Q: What does DFT-r2SCAN give for an In atom (bonded to 5 O; 3.81 Å from the defect) at an O vacancy holding one H (charge -1; as H on metal; the missing O was bonded to 2 In and 1 Ga; nearest metals Ga at 1.6 Å, In at 2.3 Å, Ga at 3.3 Å, In at 3.6 Å and In at 3.7 Å) in amorphous InGaZnO4 with a low mass density of 4.75 g cm⁻³ (remark: such values missed their lab check, which had only other elements; a learned potential made the glass; metals trap two of the electrons, and in HSE06 such forms are almost never as stable as charge +1)?
A: The ¹¹⁵In C_Q is 233 MHz and the asymmetry η_Q of the quadrupole coupling tensor is 0.33.

Task: estimate the HSE06 ΔSCF on r2SCAN+rVV10 geometries result for an N atom (in C6H20HfN3O3Sn; bonded to 2 C and Hf; one of 2 alike) of the adsorbed product of the step Sn-O-H* + Hf(NMe2)4 → Sn-O-Hf(NMe2)3* + HNMe2 (earlier: SnCl4 binds at O-H and loses Cl as HCl, then H2O replaces the grafted group's Cl with OH, releasing HCl (three times)) on α-cristobalite SiO2(101) with 4.9 Q³ silanols/nm² (areal coverage of 0.61 per square nanometer) (remark: its lab check passed, but had no case like this; the product may have lower forms).
Answer: E_B(N 1s) (adsorbate-free surface E_vac = 0, calibrated to one experimental line) 403.33 eV